At the HSE06 level, rhombohedral Y₃AlAs₄ (space group R3m) shows a calculated energy band gap of 1.91 eV. According to HSEsol, trigonal Ba₂YS₃ (space group P3̄m1) has a calculated energy band gap of 0.00 eV. According to r2SCAN, trigonal MgCdZnO₃ (space group P3m1) (-1.5% biaxial strain in the (0001) plane, other dimensions held) has a calculated energy band gap of 0.99 eV. According to PBEsol, tetragonal WPd₄ (space group I4/mmm) has a calculated energy band gap of 0.00 eV. At the HSEsol level, anti-Ruddlesden–Popper Ca₄As₂O (on the lattice of Ca4P2O) shows a calculated energy band gap of 1.78 eV. According to PBEsol, tetragonal Pb₂GeTe₂F₂ (space group P4̄m2) has a calculated energy band gap of 0.00 eV. At the N12-SX level, monoclinic V₂CAsP (space group P2/m) shows a calculated energy band gap of 0.00 eV. At the HSE06 level, rhombohedral KLaSeTe (space group R3m) shows a calculated energy band gap of 2.44 eV.